* the reaction Al(CH3)Cl2* → Al(CH3)Cl* + Cl* on Ru(0001): optB88-vdW//rev-vdW-DF2 (remark: this method puts whole depositions too far uphill; a bond is so stretched that an adsorbate may be little more than its pieces) energy of reaction with all species adsorbed separately -0.15 eV
* the reaction CH3Cl* → CH3* + Cl* on Mo(111): r²SCAN+rVV10//rev-vdW-DF2 (remark: not checked against measurements) energy of reaction with all species adsorbed separately -2.66 eV
* amorphous SiO2 with 4.1 OH per nm², etch step (*O)3Si(OH) + HCl(g) + H2O(g) → (*O)3SiCl + H2O(g) + H2O(g) (HCl replacing OH, with H2O as the proton's relay), at a site where one Si atom starts bonded to O at 1.59, O at 1.61, O at 1.64, O at 1.65 Å, 1.45 nm² cell: RPBE//r²SCAN+rVV10 (remark: not checked against measurements; one patch of a glass that a learned potential made; one site of one small amorphous model; the surface is metastable, as it has a lower form) E_rxn, isolated reactants to isolated products 0.48 eV, reaction energy from the separated reactants to the separated products, at the best site found 0.35 eV, reaction energy from the separated reactants to the adsorbed products, before desorption 0.48 eV, desorption energy (E_des) of both product molecules 0.00 eV
* reaction RhF2* + H* → RhF* + HF* on the Rh(111) surface: RPBE//rev-vdW-DF2 (remark: this method puts whole depositions too far uphill) energy of reaction with all species adsorbed separately -0.03 eV